Gd₃BS₆ [#36] / DFT (r2SCAN) / principal component of the electric field gradient at the boron site -0.13 ×10²¹ V/m² / electric field gradient asymmetry η at the boron nucleus 0.65 / magnitude of C_Q(B) 0.127 MHz / highest nuclear quadrupole resonance frequency of boron 0.068 MHz
Ca₂BN₂ [#139] / DFT (r2SCAN) / magnetic moment at the Ca site 0.05 μB / magnetic moment at the N site 0.04 μB
In₂Rh₃V [#123] / DFT (r2SCAN) / cell volume per atom 15.6 Å3/atom
Re₃CsS₄Br₂ [#14] / hybrid DFT (HSE06) / calculated E_gap 2.63 eV
ScB₂C [#55] / DFT (r2SCAN) / N(E_F) 0.20 per eV per atom
Ta₂PbLi₂O₇ [#139] / DFT (r2SCAN) / principal component of the electric field gradient at the lithium site 0.23 ×10²¹ V/m² / electric field gradient asymmetry η at the lithium nucleus 0.00 / magnitude of C_Q(Li) 0.222 MHz / highest nuclear quadrupole resonance frequency of lithium 0.111 MHz / principal component of the electric field gradient at the lead site 5.01 ×10²¹ V/m² / electric field gradient asymmetry η at the lead nucleus 0.00
LuRhAl [Pnma] / DFT (r2SCAN) / bulk elastic modulus 124 GPa
Ga₃CuNi₅ [#193] / DFT (r2SCAN) / mean Bader charge on nickel atoms -0.21 e / mean Bader charge on copper atoms 0.01 e / mean Bader charge on gallium atoms 0.35 e
KBi2CuS4 [Cmc21] / DFT (r2SCAN) / barycentre of the filled part of the Cu 3d band referenced to the valence band edge E_v -1.60 eV / occupation n_3p per S atom 4.8 / barycentre of the filled part of the S 3p band referenced to the valence band edge E_v -2.94 eV
AgZrY [#63] / DFT (r2SCAN) / absorptive part of the interband relative permittivity at 0.5 eV 65 / absorptive part of the interband relative permittivity at 0.75 eV 45 / absorptive part of the interband relative permittivity at 1 eV 36 / absorptive part of the interband relative permittivity at 1.25 eV 27 / absorptive part of the interband relative permittivity at 1.5 eV 26 / absorptive part of the interband relative permittivity at 2 eV 19
Cr₅CuS₈ [#216] / hybrid DFT (HSE06) / calculated E_gap 0.00 eV
FeLiRb₂H₆ [#164] / r2SCAN shifted to the HSE06 gap / static refractive index n(0) 1.66 / electronic part of the relative permittivity (ε_el) 2.76 / index of refraction n for 589 nm light 1.69 / birefringence in the long-wavelength limit 0.040 / optical anisotropy Δn (589 nm) 0.047 / Abbe number V_d 34
In₃Cu₄Ca₂ [#64] / DFT (r2SCAN) / R(450 nm) 55 % / R(550 nm) 67 % / R(633 nm) 71 % / R(650 nm) 71 %
Hg₄Te₃S [#160] / hybrid DFT (HSE06) / calculated E_gap 0.00 eV
PdIr₅Y₆ [#71] / DFT (r2SCAN) / real permittivity ε′ at 633 nm -7.8 / dielectric loss factor ε″ at 633 nm wavelength 10
S [#70] / r2SCAN+rVV10 / hole effective mass along the a axis 0.73 mₑ / hole effective mass along the c axis 1.2 mₑ / m_h* along b 1.5 mₑ